Computed values

r2SCAN predicts that ordered Ta0.5Nb1.5O5 (Cm, No. 8) (remark: doubtful: it includes the strain energy of another functional's geometry) has an energy of mixing from Ta2O5 and Nb2O5 in the Cmmm structure of -0.288 meV/atom.